DFT results

According to HISS, interstitial H near the interface of amorphous HfO2 on amorphous In2O3 (3.0 Å into the amorphous HfO2 from interface 2, bonded to 1 O at charge +1, bonded to 3 Hf at charge -1) (remark: one site in one model; one charge is only metastable; not converged with the cell's size; the same calculation in HSE06 missed its lab check) has a transition level above valence band of amorphous In2O3 (+1/-1) of 3.89 eV.